DFT results

- 2H-WSe₂ in P6₃/mmc, K interstitial: HSE06 distance from the K atom to its nearest neighbour, Se (charge +1) 2.76 Å
- Mg substituting for Al at the Σ5 (310)[001] symmetric tilt grain boundary in CsCl-type RuAl, substituting on the most compressed Al site, one solute atom per 0.84 nm²: r2SCAN (remark: not checked against measurements) segregation energy from a substitutional site in bulk RuAl (negative if bound) -0.03 eV